With r2SCAN, we obtain for Mg2NbPt9 (#123) an average QTAIM atomic volume of Mg of 5.0 Å³, an average QTAIM atomic volume of Nb of 11.3 Å³ and an average QTAIM atomic volume of Pt of 18.0 Å³. Calculations on Na2NiRhO4 (#10) with r2SCAN+U yield an average QTAIM atomic volume of Na of 7.5 Å³, an average QTAIM atomic volume of Ni of 8.8 Å³, an average QTAIM atomic volume of Rh of 11.3 Å³ and an average QTAIM atomic volume of O of 12.2 Å³. Calculations on B3N3H12 (#57) with r2SCAN+rVV10 yield an average QTAIM atomic volume of N of 13.0 Å³, an average QTAIM atomic volume of H of 7.2 Å³ and an average QTAIM atomic volume of B of 2.4 Å³. Calculations on Ca2CoGe2 (#12) with r2SCAN yield an average QTAIM atomic volume of Ca of 14.4 Å³, an average QTAIM atomic volume of Co of 17.7 Å³ and an average QTAIM atomic volume of Ge of 29.1 Å³. Calculations on PtGe2Te2S2 (C2/m) with r2SCAN+rVV10 yield an average QTAIM atomic volume of Pt of 20.6 Å³, an average QTAIM atomic volume of Ge of 16.7 Å³, an average QTAIM atomic volume of Te of 28.8 Å³ and an average QTAIM atomic volume of S of 27.0 Å³. Calculations on Y11Ag4In9 (#65) with r2SCAN yield an average QTAIM atomic volume of Y of 17.9 Å³, an average QTAIM atomic volume of Ag of 27.4 Å³ and an average QTAIM atomic volume of In of 33.4 Å³. With r2SCAN+rVV10, we obtain for Tl2Hg2ZrI6 (#12) an average QTAIM atomic volume of Tl of 33.1 Å³, an average QTAIM atomic volume of Hg of 40.4 Å³, an average QTAIM atomic volume of Zr of 14.4 Å³ and an average QTAIM atomic volume of I of 45.6 Å³. Calculations on BiFeO3 (P4mm) with r2SCAN+U yield an average QTAIM atomic volume of Bi of 18.7 Å³, an average QTAIM atomic volume of Fe of 8.5 Å³ and an average QTAIM atomic volume of O of 13.0 Å³. Calculations on SrGa2Si2O8 (C2/c) with r2SCAN yield an average QTAIM atomic volume of Sr of 18.2 Å³, an average QTAIM atomic volume of Ga of 9.0 Å³, an average QTAIM atomic volume of Si of 2.8 Å³ and an average QTAIM atomic volume of O of 17.6 Å³. With r2SCAN, we obtain for La2PtZn3Ga4 (P-4m2) an average QTAIM atomic volume of La of 22.5 Å³, an average QTAIM atomic volume of Pt of 24.6 Å³, an average QTAIM atomic volume of Zn of 17.1 Å³ and an average QTAIM atomic volume of Ga of 18.5 Å³. Calculations on Sr3Cu2In9 (Immm) with r2SCAN yield an average QTAIM atomic volume of Sr of 20.5 Å³, an average QTAIM atomic volume of Cu of 19.8 Å³ and an average QTAIM atomic volume of In of 28.6 Å³. Calculations on Tl4Y3InS8 (#166) with r2SCAN+rVV10 yield an average QTAIM atomic volume of Tl of 29.1 Å³, an average QTAIM atomic volume of Y of 14.4 Å³, an average QTAIM atomic volume of In of 15.7 Å³ and an average QTAIM atomic volume of S of 28.8 Å³.